Computed values

With DFT-r2SCAN, we obtain for CuRuY2 (P4/mmm) a bulk resistivity times mean free path along the axis where the product is largest of 12.3 ×10⁻¹⁶ Ω m². Calculations on BaSr5Ca6 (Immm) with DFT-r2SCAN yield a bulk resistivity times mean free path along the axis where the product is largest of 30.9 ×10⁻¹⁶ Ω m² and a spin polarization of the current of -5 %. With DFT-r2SCAN, we obtain for Mn2La2GeSi (P4mm) a bulk resistivity times mean free path along the axis where the product is largest of 116 ×10⁻¹⁶ Ω m². With DFT-r2SCAN, we obtain for AgIrBa2C (P4/mmm) a bulk resistivity times mean free path along the axis where the product is largest of 41.1 ×10⁻¹⁶ Ω m². Calculations on Rh4BaSi4 (I4/m) with DFT-r2SCAN yield a bulk resistivity times mean free path along the axis where the product is largest of 29.4 ×10⁻¹⁶ Ω m². Calculations on Hg2Sr3Sb4 (C2/m) with r2SCAN+rVV10 yield a bulk resistivity times mean free path along the axis where the product is largest of 397 ×10⁻¹⁶ Ω m². Calculations on NiFe5Ta6 (Immm) with DFT-r2SCAN yield a bulk resistivity times mean free path along the axis where the product is largest of 12.9 ×10⁻¹⁶ Ω m² and a spin polarization of the current of 61 %. With r2SCAN+rVV10, we obtain for Sn2LaSb2 (Cmcm) a bulk resistivity times mean free path along the axis where the product is largest of 125 ×10⁻¹⁶ Ω m². With DFT-r2SCAN, we obtain for Rh5Ti4Zr (P4/mmm) a bulk resistivity times mean free path along the axis where the product is largest of 35.4 ×10⁻¹⁶ Ω m². Calculations on MoTa (Cmmm) with DFT-r2SCAN yield a bulk resistivity times mean free path along the axis where the product is largest of 7.09 ×10⁻¹⁶ Ω m². With DFT-r2SCAN, we obtain for SnZnAu4Mg2 (R-3m) a bulk resistivity times mean free path along the axis where the product is largest of 13.0 ×10⁻¹⁶ Ω m². With DFT-r2SCAN, we obtain for CuSrSi3 (I4mm) a bulk resistivity times mean free path along the axis where the product is largest of 69.6 ×10⁻¹⁶ Ω m². Calculations on BaRh2GaGe (I4mm) with DFT-r2SCAN yield a bulk resistivity times mean free path along the axis where the product is largest of 29.7 ×10⁻¹⁶ Ω m². Calculations on AlCo6Si (P4/mmm) with DFT-r2SCAN yield a bulk resistivity times mean free path along the axis where the product is largest of 11.7 ×10⁻¹⁶ Ω m² and a spin polarization of the current of 90 %. Calculations on MoTi (Pmmn) with DFT-r2SCAN yield a bulk resistivity times mean free path along the axis where the product is largest of 25.2 ×10⁻¹⁶ Ω m². With DFT-r2SCAN, we obtain for Nb2V2GeSi (P4mm) a bulk resistivity times mean free path along the axis where the product is largest of 20.6 ×10⁻¹⁶ Ω m². Calculations on Pd6RhTa2 (C2/m) with DFT-r2SCAN yield a bulk resistivity times mean free path along the axis where the product is largest of 23.7 ×10⁻¹⁶ Ω m². With DFT-r2SCAN, we obtain for ScY8 (I4/mmm) a bulk resistivity times mean free path along the axis where the product is largest of 47.6 ×10⁻¹⁶ Ω m². With DFT-r2SCAN, we obtain for GaIrCoNb (I-4m2) a bulk resistivity times mean free path along the axis where the product is largest of 70.6 ×10⁻¹⁶ Ω m². Calculations on holmium tetraboride (P4/mbm) with DFT-r2SCAN yield a bulk resistivity times mean free path along the axis where the product is largest of 40.0 ×10⁻¹⁶ Ω m². Calculations on Ru4MnSc3 (P4/mmm) with DFT-r2SCAN yield a bulk resistivity times mean free path along the axis where the product is largest of 16.8 ×10⁻¹⁶ Ω m². With r2SCAN+rVV10, we obtain for TeSeBr (Cmcm) a bulk resistivity times mean free path along the axis where the product is largest of 449 ×10⁻¹⁶ Ω m². With DFT-r2SCAN, we obtain for PtRuTi (Amm2) a bulk resistivity times mean free path along the axis where the product is largest of 21.1 ×10⁻¹⁶ Ω m². With DFT-r2SCAN, we obtain for Zn3PdMg (P2_1/m) a bulk resistivity times mean free path along the axis where the product is largest of 22.4 ×10⁻¹⁶ Ω m². With DFT-r2SCAN, we obtain for Y2VMoSi2C (Cm) a bulk resistivity times mean free path along the axis where the product is largest of 30.3 ×10⁻¹⁶ Ω m². Calculations on BiZr5 (Cmmm) with DFT-r2SCAN yield a bulk resistivity times mean free path along the axis where the product is largest of 21.6 ×10⁻¹⁶ Ω m² and a spin polarization of the current of -1 %. With DFT-r2SCAN, we obtain for ZnPd5Sc4 (P4/mmm) a bulk resistivity times mean free path along the axis where the product is largest of 14.0 ×10⁻¹⁶ Ω m². Calculations on CuCo2Zr (P4/mmm) with DFT-r2SCAN yield a bulk resistivity times mean free path along the axis where the product is largest of 22.1 ×10⁻¹⁶ Ω m² and a spin polarization of the current of -26 %. Calculations on AuNi3La2As4 (P-4m2) with DFT-r2SCAN yield a bulk resistivity times mean free path along the axis where the product is largest of 30.9 ×10⁻¹⁶ Ω m². Calculations on Al3ZnTi2 (Cmmm) with DFT-r2SCAN yield a bulk resistivity times mean free path along the axis where the product is largest of 17.5 ×10⁻¹⁶ Ω m². Calculations on SnNi2Mg (P6_3/mmc) with DFT-r2SCAN yield a bulk resistivity times mean free path along the axis where the product is largest of 11.2 ×10⁻¹⁶ Ω m². With DFT-r2SCAN, we obtain for Ag4Mg3La (R-3m) a bulk resistivity times mean free path along the axis where the product is largest of 15.7 ×10⁻¹⁶ Ω m².